Simulation summary

Crystal  Case  Method  Result
the gas-phase reaction Si(CH3)3(OCH3) + HOSiH2OSiH2OH → Si(CH3)3(OSiH2OSiH2OH) + CH3OH  second reactant: a molecular model of a pair of neighbouring silanols; surface modeled: silica  ωB97X-D3(BJ)  H–O Mayer bond order in the second product (new bond) 0.98
gas-phase reaction Si(OCH3)3(CH2CH2CH3) + HOSiH2OSiH2OH → Si(OCH3)2(CH2CH2CH3)(OSiH2OSiH2OH) + CH3OH  second reactant: a molecular model of a pair of neighbouring silanols; surface modeled: silica  ωB97X-D3(BJ)  H–O Mayer bond order in the second product (new bond) 0.98
gas-phase reaction MoH2Cp2 + HOSiH2OSiH2OH → MoH(OSiH2OSiH2OH)Cp2 + H2  second reactant: a molecular model of a pair of neighbouring silanols; surface modeled: silica  ωB97X-D3(BJ)  H-O Mayer bond order (longer reacting bond in the second reactant) 0.93